We ran r²SCAN on SrAgSi (I-4m2) (remark: metallic, and in good metals electrons carry most of the heat) and found that its Wiedemann–Franz estimate of κe at T = 300 K is 5.1 W/m·K, its bulk-to-shear modulus ratio is 2.73, its speed of longitudinal sound waves is 4.03 km/s, its shear-wave speed cs is 2.00 km/s, its average speed of sound is 2.25 km/s, its Debye temp. is 228 K and its minimum lattice thermal conductivity is 0.52 W/m·K.